At the PBE0-D3(BJ)//ωB97X-D3(BJ) level, the gas-phase dissociative electron attachment e⁻ + Si(vinyl)Cl → Si(vinyl)⁻ + Cl (remark: not checked against measurements) shows a thermochemical threshold at 0 K of 3.28 eV.
According to LAK on r2SCAN geometries, an O atom (bonded to 1 In and 3 Zn at 1.99 to 2.11 Å) in a-In-Zn-O (cation ratio In:Zn = 1:3) (melt-quench model no. 2, without defects) (remark: such values missed their lab check; a learned potential made the glass) has a ¹⁷O C_Q of 1.44 MHz.
At the r2SCAN+rVV10 with HSE06 band edges level, the F<sub>S</sub> defect in wurtzite CdS (chemical potentials referenced to the elemental phases) (remark: not checked against measurements) shows a defect formation energy E^f for a mid-gap Fermi level of -1.69 eV and a most stable charge state with the Fermi level at midgap of 1 e.
According to DD-RSH-CAM, the La<sub>Al</sub> defect in corundum (Al<sub>2</sub>O<sub>3</sub>) (remark: a charge may not be stable) has a spectral width of the emission at T = 300 K (e⁻ capture, initial q = +1) of 0.98 eV.
According to B2GP-PLYP-D3(BJ)//ωB97X-D3(BJ), the gas-phase ion-pair formation e⁻ + Cr(acac)2 → Cr(acac)⁺ + acac⁻ + e⁻ (acac: acetylacetonato) (remark: not checked against measurements) has a thermochemical threshold at 0 K of 8.30 eV.
According to B2GP-PLYP-D3(BJ)//ωB97X-D3(BJ), the gas-phase ion-pair formation e⁻ + ZnCl(hfac) → ZnCl⁺ + hfac⁻ + e⁻ (hfac: hexafluoroacetylacetonato) (remark: not checked against measurements) has a thermochemical threshold at 0 K of 9.18 eV.
At the r2SCAN+rVV10 level, the reaction C3H8(g) → CH(CH3)2* + H* (dissociative adsorption; CH(CH3)2 goes to the Si atom and H to the C atom) at an atom of a step's edge and a top atom bonded to it (bare Si and bare C) on otherwise H-passivated 4H-SiC(000-1) surface with bilayer-high steps (cell cross-section 2.62 nm² parallel to the surface) (remark: this method missed its lab check on barriers) shows an activation energy from the adsorbed state of 1.54 eV, an E<sub>TS</sub> − E(separated reactants) of 1.16 eV, a barrier for the reverse reaction of 3.40 eV and an overall barrier height, largest energy difference between any state and a later, higher one of 1.54 eV.
At the r2SCAN+rVV10//rev-vdW-DF2 level, the splitting of adsorbed C2 into 2 adsorbed carbon atoms on the (111) surface of iridium (remark: not checked against measurements) shows a reaction energy for separately adsorbed reactants and products of -1.07 eV.
At the CCSD(T)//PBE0-D3(BJ) level, the gas-phase reaction SnMe3(CH2tBu) → SnMe3 + CH2tBu shows a bond dissociation energy at 298 K (as an enthalpy) of 287.1 kJ mol⁻¹.
At the r2SCAN+rVV10 level, the band of the Si-Cl stretch of Cl bonded to Si (one mode per cell) at the reacting site after the step SiH3Cl(g) → SiH2Cl* + H* (at the two atoms of one dimer (bare Si and bare Si)) on Si(001)-2×1 surface without adsorbates (cell covering 2.4 square nanometres) (remark: the product may have lower forms) shows an average length of the stretching bonds of 2.071 Å, a Cartesian IFC between the bonded atoms in the bond direction of 13.6 eV/Å² and a fraction of the band's vibrational character from the assigned motion of 75 %.
According to r²SCAN, an O atom (bonded to 1 Ga and 2 Zn; 3.72 Å from the defect) at interstitial H (charge +1; as a hydroxyl; nearest metals In at 2.6 Å, In at 2.6 Å, Zn at 2.8 Å, Ga at 3.0 Å and Ga at 3.0 Å) in low-density amorphous structure of InGaZnO<sub>4</sub> at 5.53 grams per cubic centimetre (remark: not checked against measurements; a learned potential made the glass; without the cell's charged background, about 0.2 eV higher per unit of positive charge; with the core hole its sign may differ) has an initial-state ΔBE(O 1s) vs. the O mean in the defect-free film of -0.57 eV and an initial-state ΔBE(O 1s) vs. the same atom without the defect of 0.02 eV.
At the HSE06 level, Cu on Se's site in free-standing monolayer 2H-MoSe2 (remark: a lower bound, as the guest's own compounds aren't counted; not checked against measurements) shows a neutral defect formation energy (Mo-rich, Cu from fcc Cu) of 2.06 eV and a neutral defect formation energy (Se-rich, Cu from fcc Cu) of 3.22 eV.
According to LC-ωPBE-D3(BJ)/SMD//B3LYP-D4, the aqueous cleavage of the Si-O bond of Si(OH)2-O in the ring Si(OH)2O(SiH2O) (a cluster model of strained SiO2) by water (associative reaction in pure water with 3 more waters included explicitly) (remark: this method missed its lab check) has an activation free energy at 25 °C (largest rise from the reactants or any earlier minimum) of 32.4 kJ mol⁻¹ and a per-bond log10 TST rate (rate in s⁻¹) in water alone at T = 25 °C of 7.1.
According to optB86b-vdW on r2SCAN geometries, Ag on N's site in Mo2N (space group I41/amd) (rich limits set by the pure elements or spontaneous vacancies, ignoring other compounds) (remark: not checked against measurements; the host's order may not be its lowest; the perfect host can distort, which makes this less sure) has a defect formation energy of dissolved Ag, Mo-rich chemical potentials, bulk Ag reference of 7.10 eV and a defect formation energy of dissolved Ag, N-rich chemical potentials, bulk Ag reference of 7.60 eV.
At the PBEsol ΔSCF on r2SCAN+rVV10 geometries level, an O atom (bonded to H and C, and to Ta of the surface; donating an H bond to O) of intact adsorbed hexafluoroacetylacetone (enol) on distorted, bare (100) slab of cubic TaN (areal coverage of 0.65 per square nanometer) (remark: its lab check passed, but had no case like this; the thin slab distorts; the surface is metastable, as it has a lower form; the slab is probably too thin, so it may be 0.4 eV off) shows an O 1s binding energy (referenced to the Fermi level, calibrated to one measured line) of 533.71 eV.
At the RPBE//rev-vdW-DF2 level, scission of a ring bond in cyclo[CCHCHCHCH]*, yielding CHCHCHCHC*, on Rh(111) shows a reaction barrier measured from the adsorbed reactant of 0.89 eV.
At the LAK on r2SCAN geometries level, an O atom (bonded to 1 Ga and 2 Zn; 3.71 Å from the defect) at interstitial H (charge +1; as a hydroxyl; nearest metals Ga at 2.4 Å, Zn at 2.5 Å, Zn at 2.6 Å, Zn at 2.8 Å and Ga at 2.9 Å) in amorphous In-Ga-Zn-O (In:Ga:Zn = 1:1:2) (remark: such values missed their lab check; a learned potential made the glass) shows a ¹⁷O C_Q of 3.85 MHz.
According to r2SCAN ΔSCF on r2SCAN+rVV10 geometries, a C atom (bonded to 2 C, and to 2 Ru of the surface) of intact adsorbed 3-hexyne on Ru(0001) with 1 ML of H in fcc sites (areal coverage of 0.99 per square nanometer) (remark: its lab check passed, but had no case like this; at best metastable, as a reacted form is lower; a bond of the surface opens) has a C 1s binding energy (referenced to the Fermi level, calibrated to one measured line) of 283.73 eV.
According to ωB97M-V//PBE0-D3(BJ), the gas-phase reaction ZnH(NiPr2) → Zn + HNiPr2 (remark: not checked against measurements; spin-contaminated) has a ΔH‡ (298 K), one step of 269.2 kJ mol⁻¹, a G<sub>TS</sub> − G<sub>reactants</sub> at 298 K and 1 bar, single step of 269 kJ mol⁻¹, a G<sub>TS</sub> − G<sub>reactants</sub> at 500 K and 1 bar, single step of 269 kJ mol⁻¹ and a G<sub>TS</sub> − G<sub>reactants</sub> at 700 K and 1 bar, single step of 269 kJ mol⁻¹.
At the r2SCAN+rVV10 level, an adatom of Cl on free-standing monolayer antimonene (buckled honeycomb) (remark: such values missed their lab check) shows a charge-state transition level (+1/0) referenced to the VBM of 0.11 eV, a charge-state transition level (+1/0) under the CBM of 1.39 eV, a CTL (+1/0) w.r.t. vacuum of -4.96 eV, a charge-state transition level (0/-1) referenced to the VBM of 0.57 eV, a charge-state transition level (0/-1) under the CBM of 0.93 eV and a CTL (0/-1) w.r.t. vacuum of -4.50 eV.
At the rev-vdW-DF2 level, the reaction AlH2Cl* → AlH2* + Cl* on Al-terminated θ-CuAl2(001) (remark: this method puts whole depositions too far uphill) shows a reaction energy for separately adsorbed reactants and products of 0.00 eV.
According to PBEsol ΔSCF on r2SCAN+rVV10 geometries, a C atom (in C8H10O2Ru; bonded to 2 H, C and Ru; one of 2 alike) of reacted tricarbonyl(2,3-dimethylbutadiene)ruthenium (split into C8H10O2Ru (on Al and Ru) and CO (on Ru)) on pristine RuAl(110) (areal coverage of 1.00 per square nanometer) (remark: its lab check passed, but had no case like this; other products may be lower; a charge-transfer final state, so the main line may lie higher) has a C 1s binding energy (referenced to the Fermi level, calibrated to one measured line) of 283.49 eV.
At the RPBE ΔSCF on r2SCAN+rVV10 geometries level, a B atom (in BH2; bonded to 2 H, and to 4 W of the surface) of reacted B2H6 (split into BH3 (on W), BH2 (on W) and H (on W)) on bare W(110) (coverage 0.88 per nm²) (remark: its lab check passed, but had no case like this; other products may be lower) shows a B 1s binding energy (referenced to the Fermi level, calibrated to one measured line) of 188.62 eV.
According to r²SCAN, Si at the Σ3 (111)[1-10] symmetric tilt grain boundary of bcc Mo (replacing the most tightly squeezed molybdenum atom, one solute atom for every 0.69 nm²) (remark: this method missed its lab check) has a segregation energy from substitutional solution in bulk molybdenum (negative when the solute is bound) of -0.96 eV.